Calculated properties

tBuNH2 adsorbed on α-quartz SiO2(0001) with 9.7 geminal silanols per nm², molecular adsorption, coverage 0.70 nm⁻² by r2SCAN+rVV10 => deformation energy of the surface 0.65 eV, distortion energy of the adsorbate, E_dist,ads 0.02 eV, interaction energy of the deformed adsorbate and surface -1.51 eV, nonlocal dispersion contribution to the adsorption energy -0.24 eV
AlMe2(OiPr) adsorbed on Si(100)-(2×1), with one OH and one H on each dimer, and every OH on the same side of the row, molecular adsorption, coverage 0.85 nm⁻² by r2SCAN+rVV10 => deformation energy of the surface 0.25 eV, distortion energy of the adsorbate, E_dist,ads 0.41 eV, interaction energy of the deformed adsorbate and surface -2.37 eV, nonlocal dispersion contribution to the adsorption energy -0.44 eV
SiH2(NEt2)2 adsorbed on hydroxylated α-Al2O3(0001), with 15.3 bridging OH per nm², molecular adsorption, coverage 0.73 nm⁻² by r2SCAN+rVV10 => deformation energy of the surface 0.01 eV, distortion energy of the adsorbate, E_dist,ads 0.08 eV, interaction energy of the deformed adsorbate and surface -0.92 eV, nonlocal dispersion contribution to the adsorption energy -0.59 eV
SiCl4 adsorbate on a bare m-HfO2(-111) slab, molecular adsorption, coverage 0.76 nm⁻² by r2SCAN+rVV10 (remark: at best metastable, as a reacted form is lower in r2SCAN+rVV10) => deformation energy of the surface 1.03 eV, distortion energy of the adsorbate, E_dist,ads 2.34 eV, interaction energy of the deformed adsorbate and surface -5.17 eV, nonlocal dispersion contribution to the adsorption energy -0.53 eV, ΔZPE of adsorption 0.02 eV, highest harmonic wavenumber of the adsorbate 826 cm-1
MgCp2 adsorbed on amorphous Si3N4 with 4.3 NH2 and 4.3 NH per nm², molecular adsorption, coverage 0.86 nm⁻² by r2SCAN+rVV10 (remark: partly dissociated, with a bond stretched by over 18%; one small patch, and a learned potential made the glass; the surface is metastable, as it has a lower form) => deformation energy of the surface 0.69 eV, distortion energy of the adsorbate, E_dist,ads 1.76 eV, interaction energy of the deformed adsorbate and surface -3.68 eV, nonlocal dispersion contribution to the adsorption energy -0.57 eV
SiMe3(OEt) adsorbed on TiN(111), with a full layer of O in the places of the next N, and H on one O in three, coverage 1.08 per nm², intact by r2SCAN+rVV10 (remark: an idealized termination) => deformation energy of the surface 0.04 eV, distortion energy of the adsorbate, E_dist,ads 0.05 eV, interaction energy of the deformed adsorbate and surface -1.08 eV, nonlocal dispersion contribution to the adsorption energy -0.49 eV